Calculated properties

According to LAK, Ge<sub>2</sub>Si<sub>3</sub> (C2/m) has an electron effective mass of 0.27 m₀.
At the r2SCAN level, Ba<sub>4</sub>O<sub>12</sub>SnZr<sub>3</sub> (P4/mmm) (+2% biaxial (001) strain at constant perpendicular cell length) shows an electron effective mass of 0.60 m₀.